DFT results

According to r2SCAN + T-matrix and Boltzmann transport, a Cu-on-C substitution (Cu_C) in β-SiC (q = +3, Cu relaxed off-site to a vacancy–interstitial-like geometry, no electron–phonon scattering, defect density 1e20 cm⁻³) (remark: this method missed its lab check on dopants that give free carriers; the defect's scattering is probably a little low) has a defect contribution to the mean phonon scattering rate at 2 THz of 0.91 ns⁻¹, a defect contribution to the mean phonon scattering rate at 3 THz of 13 ns⁻¹, a defect contribution to the mean phonon scattering rate at 4 THz of 260 ns⁻¹, a defect contribution to the mean phonon scattering rate at 6 THz of 130 ns⁻¹, a defect contribution to the mean phonon scattering rate at 8 THz of 180 ns⁻¹ and a defect contribution to the mean phonon scattering rate at 12 THz of 140 ns⁻¹. According to rev-vdW-DF2, ethylcyclopentadienyl on the Rh(211) surface (in-plane cell area 1.78 nm²) (remark: a forced packing, past saturation) has an electron work function at a surface coverage of 3.9 nm⁻² of 3.81 eV and an average Bader charge per adsorbate at a coverage of 3.9 nm⁻² of -0.27 e.